Simulation summary

Task: estimate the DFT-HSE06 result for NaLiRaSnSe4 in I-4 (remark: doubtful: it includes the strain energy of another functional's geometry).
Answer: energy of mixing from Li2RaSnSe4 and Na2RaSnSe4 in the I-42m structure -8.701 meV/atom